DFT results

## VZrTi2Ge2 (P-4m2, no. 115), (001) plane strained biaxially by -1.5%
r²SCAN results
volume: 16 Å³/atom

## AlKS3 (Cmc21, no. 36), in the KTlS3 lattice
GGA-PBEsol results
mean distance to the nearest neighbour: 2.439 Å
mean distance from the Al site to its 2 nearest neighbours: 2.293 Å

## VS2 (R3m, no. 160), -2.4% strain applied along the [1-100] axis
rVV10 results
lowest optical phonon at the zone centre (negative if imaginary): 197.9 cm⁻¹

## GaYCu2S4 (I-4, no. 82)
MS0 results
formation energy: -0.9 eV/atom

## Au2BaSi2 (I4/mmm, no. 139)
PET-MAD-S 1.6 (machine-learned potential) results
lowest optical phonon at the zone centre (negative if imaginary): 45.19 cm⁻¹

## Cu2PbSrAs2 (P-3m1, no. 164)
HSE results
remark: without LO-TO splitting
highest zone-center phonon: 195 cm-1

## PbSn2Si5 (P-42m, no. 111)
DFT-LDA results
density of states within about 0.2 eV of the Fermi level: 0.024 states/eV per atom

## SrCaGe2TeS3 (Pm)
r²SCAN results
lowest optical phonon at the zone centre (negative if imaginary): 22.58 cm⁻¹

## SbRuF6 (R-3, no. 148)
GGA-PBEsol results
computed band gap: 0.0 eV

## ordered In0.2Ga0.8P0.4As0.6 (R3m, no. 160)
r2SCANh results
computed band gap: 1.6 eV

## PtSSe (C2/m, no. 12), (100) plane strained biaxially by -1.2%
vdW-DF-cx results
computed band gap: 0.5 eV

## Li2Sc2Se3Te (C2)
SCAN results
computed band gap: 2.3 eV

## Ag3Pt (Pm-3m, no. 221), +1% strain applied along the [001] axis
HISS results
density of states within about 0.2 eV of the Fermi level: 0.234 states/eV per atom
mean Fermi velocity: 11.93 10⁵ m/s
energy relative to the unstrained cell: 0.194 meV/atom
uniaxial stress, positive in tension: 0.552 GPa

## RuV3N (Pm-3m, no. 221)
HSE results
remark: doubtful: it includes the strain energy of another functional's geometry
formation energy: -0.6 eV/atom

## AlZnHgSc (F-43m, no. 216)
GGA-PBEsol results
formation energy: -0.3 eV/atom

## SrPdSb (P-6m2), +3% uniaxial strain along [1-100], other dimensions held
PET-OMAD-S (machine-learned potential) results
remark: without LO-TO splitting
highest zone-center phonon: 176 cm-1